Calculated properties

A native oxygen interstitial (Oᵢ) in orthorhombic Na₂PdO₂ [Immm] was studied in HSE06 hybrid DFT (remark: further charges may be stable), where its transition level above valence band (0/-1) equals 1.37 eV and its transition level below conduction band (0/-1) equals 1.74 eV.